DFT results

At the r2SCAN+D3(BJ) level, C8H6BrN3O2 (P-1) (+2.4% biaxial strain in the (001) plane, other dimensions held) shows a mean nearest-neighbour distance of 1.215 Å, a minimum first-shell distance around Br of 1.896 Å and a maximum distance from Br to its first-shell neighbors of 1.896 Å.